{"formula": "Be substituted at the Ta position in non-crystalline TaN", "case": "avg. over sites", "xc": "PBEsol on r2SCAN geometries", "remark": "not checked against measurements; a learned potential made the glass; some hops don't start from their lowest state; some hops differ from the host atom's; only 2 sites gave a value; sites were chosen for an easy hop of the host's atom", "attractive interaction energy with a neighbouring Ta vacancy (negative if repulsive) [eV]": 0.24, "excess activation energy of vacancy-mediated hopping over Ta's own (hop barrier difference less vacancy binding) [eV]": -1.07}
{"formula": "isolated neutral Ar–Ca diatomic system", "case": "lowest-lying state found, unrestricted orbitals", "xc": "scalar-relativistic r2SCAN", "expectation value of the S² operator with the atoms 1.1 Å apart": 2.11, "expectation value of the S² operator with the atoms 1.2 Å apart": 0.00, "expectation value of the S² operator with the atoms 1.3 Å apart": 0.00, "expectation value of the S² operator with the atoms 1.4 Å apart": 0.00, "expectation value of the S² operator with the atoms 1.5 Å apart": 0.00, "expectation value of the S² operator with the atoms 1.6 Å apart": 0.00}
{"formula": "H-terminated Si(110) (one H per top-layer Si atom)", "case": "reaction Si-H* + SiH3Me → Si-SiH2Me* + H2 (SiH3Me = methylsilane), cell footprint 1.25 nm²", "xc": "HSE06-D3(BJ)//r2SCAN+rVV10", "remark": "r2SCAN+rVV10 missed its lab check on barriers; a lower path may exist", "energy barrier with respect to the adsorbed state [eV]": 2.45, "transition-state energy referenced to the reactants at infinite separation [eV]": 2.17}
{"formula": "InGaZnO4 (amorphous)", "case": "O atom (neighbours Ga at 1.89 Å (which has 4 O), In at 2.12 Å (6 O), Zn at 2.17 Å (4 O), In at 2.19 Å (5 O); 2.78 Å from the defect) at an O vacancy (charge 0; the missing O was bonded to 1 In, 1 Ga and 2 Zn; nearest metals In at 1.7 Å, Zn at 1.9 Å, Zn at 2.1 Å, Ga at 2.6 Å and In at 3.3 Å), 1 eV broadening applied, energy calibrant: measured ZnO peak", "xc": "LAK with a full core hole on r2SCAN geometries", "remark": "not checked against measurements; a learned potential made the glass", "O K-edge XAS peak cross-section (1st of 2 peaks) [Mb]": 1.26, "X-ray absorption cross-section σ at the 2nd of 2 O K-edge peaks [Mb]": 0.69}
{"formula": "MeCp adsorbed on Ru(0001)", "xc": "rev-vdW-DF2", "d_min(C–Ru), adsorbate C to surface Ru [Å]": 2.15, "max. C-C bond length (adsorbate) [Å]": 1.51}
{"formula": "rutile TiO2 with 1 Sc for Ti and 1 interstitial H in 16 formula units", "case": "lowest arrangement found, stress-free, space group P1", "xc": "DD-PBE0 on r2SCAN+rVV10 geometries", "remark": "not checked against measurements; the rutile cell can't hold a distortion that may lower it", "calculated electronic band gap [eV]": 3.16}
{"formula": "clean TiN(100)", "case": "reaction SiMe3(NHSiMe3) → C6H18NSi2* + H* (by C-H scission, with the H going to the surface's N; SiMe3(NHSiMe3) = hexamethyldisilazane), supercell area 1.16 nm², p_gas = 10 Pa", "xc": "transition-state theory on rev-vdW-DF2//r2SCAN+rVV10", "remark": "this method missed its lab check on sticking probabilities; the product can fall back, so it assumes a further step that takes 1 s; with estimated vibrations", "lg(r_net / s⁻¹) per site, competing pathways excluded, T = 150 °C": -15.4, "lg(r_net / s⁻¹) per site, competing pathways excluded, T = 250 °C": -15.1, "lg(r_net / s⁻¹) per site, competing pathways excluded, T = 350 °C": -14.8, "lg(r_net / s⁻¹) per site, competing pathways excluded, T = 450 °C": -14.6}
{"formula": "alpha-quartz silica", "case": "Vac_O–Ge_Si, charge -1, spin 1/2, about C1 symmetry, nucleus: Ge with 3 O at 1.84 to 1.87 Å and 1 Si at 2.62 Å, part of the defect and with the most spin", "xc": "PBEsol on HSE06 geometries", "remark": "a lower, rearranged state exists; the isotropic part lacks core polarization", "isotropic hyperfine coupling A_iso of the ⁷³Ge nucleus [MHz]": -483, "uniaxial part (A∥ − A_iso)/2 of the Ge-73 hyperfine tensor [MHz]": -9.14}